Computed values

r²SCAN predicts that Ti2ZnN [P63/mmc] has a mean Bader basin volume (Ti) of 10.1 Å³, a mean Bader basin volume (Zn) of 20.5 Å³ and a mean Bader basin volume (N) of 11.3 Å³.

r²SCAN predicts that TlAcW2O8 [C2/c] has a distance to the next valence band of 0.00 eV.